Computed values

When W substituting for Co at the Σ11 (113)[1-10] symmetric tilt grain boundary in fluorite CoSi2 (solute coverage 1.07 atoms/nm²) is calculated with PBEsol (remark: not checked against measurements), the segregation energy at the most favourable site relative to the corresponding bulk CoSi2 site, negative if bound is -1.72 eV.